Simulation summary

Q: What does DFT (PBEsol) give for SiSn in I-4 (+1.6% biaxial strain in the (001) plane) (remark: doubtful)?
A: The average electron effective mass is 0.12 mₑ.